bare (-111) surface of monoclinic ZrO2, surface Zr atom (bonded to 6 O, and to O of the adsorbate; 1.3 Å below the adsorbate-free surface's top heavy atom; one of 2 alike) beside reacted acetylacetone (enol) (split into C5H7O2 (on Zr) and H (on O)), adsorbed at a surface density of 0.75 × 10¹⁴ per cm² by HSE06 ΔSCF on r2SCAN+rVV10 geometries (remark: its lab check passed, but had no case like this; other products may be lower; less sure for a transition metal in a compound) => Zr 3d5/2 binding energy shift relative to the substrate peak 0.11 eV